Calculated properties

formula  symmetry  case  theory  remark  result
Si  -  B_Si–Te_Si center, net spin 0 μB at charge +1 and 1 μB at charge 0  r2SCAN  depends on the cell's size; such values missed their lab check  energy released on relaxing charge state +1 from the equilibrium geometry of charge state 0 to its own 0.02 eV; S (q = +1, from the q = 0 geometry) 0.52; energy of the effective phonon mode at charge +1, 1D configuration coordinate for the +1/0 transition 38 meV; energy released on relaxing charge state 0 from the equilibrium geometry of charge state +1 to its own 0.02 eV; S (q = 0, from the q = +1 geometry) 0.50; energy of the effective phonon mode at charge 0, 1D configuration coordinate for the +1/0 transition 36 meV
Al2O3 on Al0.25Ga0.75N(0001)  -  Ga dangling bond (backed by three N) with added F (charge 0; 0.2 Å into the Al0.25Ga0.75N from the interface at the Ga face (0001) of Al0.25Ga0.75N; nearest its centre are F at 0.9 Å, Ga at 0.9 Å and N at 2.2 Å) in a stack  PBEsol on HSE06 geometries  atoms' shifts narrowly missed their lab check; one small model of the interface; the glass has partly ordered  initial-state Al 2p binding energy shift due to the defect, for a single atom 3.5 Å from the defect centre 0.11 eV; initial-state Al 2p binding energy shift due to the defect, for a single atom 3.7 Å from the defect centre 0.06 eV; initial-state contribution to the defect-induced Ga 2p binding-energy shift ΔEB, averaged over 2 atoms at a distance of 3.8 Å from the defect center 0.17 eV; initial-state N 1s binding energy shift due to the defect, for a single atom 3.8 Å from the defect centre 0.17 eV; initial-state Al 2p binding energy shift due to the defect, for a single atom 4.1 Å from the defect centre -0.18 eV
beta-Ga₂O₃  -  Ti_Ga–Vac_Ga center, in its lowest form at each charge  r2SCAN  its two charges lie on unlike sites or axes; not checked against measurements  (0/2-) transition level above the valence band 0.87 eV; dε(0/-2)/dP, referenced to the VBM 20 meV/GPa; pressure coefficient of the (0/-2) transition level relative to the conduction band, as depth below the CBM 25 meV/GPa
second transition state in the aqueous cleavage of the Si-Si bond of Si(OH)3-SiH2CH3 (a cluster model of carbon-doped silicon) by F⁻  -  3 further explicit waters, etchant at 1 mol/L, associative path; at this point: Si-Si breaks  B3LYP-D4/C-PCM  -  Si–Si(leaving group) distance 3.185 angstrom; magnitude of the imaginary frequency ν‡ 158 1/cm
the reactant complex of the gas-phase reaction Hf(CH3O)3Cp + SiH(OSiH3)3 → Hf(Si(OSiH3)3)(CH3O)3 + CpH  -  singlet; second reactant: a molecular model of a hydride; surface modeled: silica  ωB97M-V//ωB97X-D3(BJ)  not checked against measurements  enthalpy at 298 K with respect to the infinitely separated reactants -59.1 kJ/mol
inward diffusion of F at the Sc-terminated ScSi(010) surface  -  axes c < a < b, the most weakly bound atom of an adsorbed layer of 10.3 F atoms/nm² (6 per cell), with the others left on the surface, from its most stable site up to 2.15 Å deep to that 2.15 to 4.3 Å deep  BEEF-vdW + harmonic transition-state theory on rescaled rev-vdW-DF2 geometries and vibrations  not checked against measurements; metastable, as a structure with another adatom moved lies lower; a whole plane shifted sideways, so it may depend on the slab's size; a lower minimum on the outer side makes the barrier from there higher; the saddle leads to a state with a displaced host atom; the saddle leads to a state with another adatom moved  log₁₀(k/s⁻¹) at 200 °C -1.3; log₁₀(k/s⁻¹) at 300 °C 1.1; log₁₀(k/s⁻¹) at 400 °C 2.8
amorphous mixed oxide of indium, gallium and zinc in the atomic proportions 2:2:1  -  O atom (bonded to 3 In; 3.22 Å from the defect) at interstitial H (charge +1; as a hydroxyl; nearest metals In at 2.7 Å, Zn at 2.9 Å, In at 3.0 Å, Zn at 3.0 Å and In at 3.0 Å)  r2SCAN  such values missed their lab check; a learned potential made the glass; includes a lasting rearrangement of the glass  ¹⁷O quadrupolar coupling constant C_Q 5.15 MHz; ηQ 0.16
TiC  Fm3̄m, no. 225  (210) cleavage, cut between atomic planes 0.97 Å apart, with Ti and C outermost on both sides  PBEsol on rescaled r2SCAN geometries  not checked against measurements; may depend on the slab's thickness  work of cleavage into two relaxed (1×1) surfaces 6.00 J/m^2
monoclinic HfO₂(010) sandwiched between Mo(110) electrodes with 5.6 additional O atoms/nm²  -  Mo atom (bonded to 1 H at 1.81 Å and 10 Mo at 2.61 to 3.28 Å; bonded to the added H; in the electrode's outer plane) at interstitial H (1.6 Å into the monoclinic HfO2(010) from the electrode's outer plane) in a stack  LAK ΔSCF on r2SCAN geometries  atoms' shifts narrowly missed their lab check; one small model of the interface  ΔEB(Mo 3d) relative to the same atom in the defect-free system 0.08 eV
C at an interstitial site near the interface between (0001)-oriented 4H-SiC and its Al₂O₃ overlayer  -  4.0 Å into the amorphous Al2O3 from interface 2, the C face, (000-1), of 4H-SiC against Al2O3, bonded to 1 Al + 2 O at charge +2, bonded to 5 Al at charge -4  HSE06  one site in one model; shallow levels aren't counted; includes a wider rearrangement of the stack; the defect moves or rebonds away from this site; its depth differs with its charge  favored charge state with the Fermi energy at the 4H-SiC VBM 2 e; stable charge state at the CBM of 4H-SiC -4 e
zinc-blende Si₀.₅Ge₀.₅  F4̄3m, no. 216  Y_Si, an ordered alloy, charge 0, spin 1/2, about Cs symmetry  DD-PBE0 on HSE06 geometries  sensitive to the k-mesh  integrated spin density summed over all Ge sites 0.62 electrons; integrated spin density summed over all Si sites 0.31 electrons; integrated spin density summed over all Y sites 0.08 electrons
amorphous In-Zn mixed oxide with a molar In-to-Zn ratio of 1:5  -  O atom (neighbours Zn at 1.91 Å (which has 4 O), Zn at 1.92 Å (4 O), Zn at 2.10 Å (5 O), In at 2.18 Å (6 O)), defect-free, quenched sample 4, 1 eV broadening, energy scale calibrated to ZnO's measured peak  r2SCAN with a full core hole  such values missed their lab check; a learned potential made the glass  leading-edge position of the O K-edge XAS at σ_abs = 0.25 Mb 532.06 eV; spectral centroid Ec of the oxygen K-edge absorption in the range 528 to 548 eV 538.58 eV; O K-edge XAS peak position (1st of 3 peaks) 534.5 eV; O K-edge absorption peak energy (2nd of 3 peaks) 539.8 eV; O K-edge XAS peak energy E_peak (3rd of 3) 542.3 eV
theta-Al₂O₃  -  N_O–Hᵢ center, charge -1, spin 1/2, on the O site with 3 Al at a mean 1.83 Å, about Cs symmetry, nucleus: Al with 6 O at 1.82 to 2.01 Å, 4.1 Å from the atom with the most spin, mean of 2 alike  r2SCAN on HSE06 geometries  this charge is never the stable one; the isotropic part lacks core polarization  isotropic hyperfine parameter a for ²⁷Al 42.6 MHz; ²⁷Al dipolar hyperfine coupling b (A∥ = a_iso + 2b) 1.24 MHz
AlP  F4̄3m, no. 216  in tension along [100], other stresses relaxed  r2SCAN  -  true tensile stress at 15% strain 17.3 GPa; true tensile stress at 17.5% strain 20.4 GPa; true tensile stress at 20% strain 23.4 GPa; true tensile stress at 22.5% strain 26.1 GPa; true tensile stress at 25% strain 28.7 GPa; true tensile stress at 27.5% strain 30.9 GPa
gaseous SnBr2  -  name: tin dibromide  binary-encounter-Bethe (BEB) theory on G0W0 levels//ωB97X-D3(BJ)  this method missed its lab check  maximum total electron ionization cross section σ_max 13.4 Å²
Nb  Im3̄m, no. 229  free-standing (110) nanofilm (thickness 1.17 nm), 5 atomic layers, with 6.4 F atoms/nm² adsorbed in an ordered layer on the top face  RPBE on rescaled r2SCAN geometries  this method missed its lab check on elements' work functions  electron work function W, mean of the top and bottom sides 4.36 eV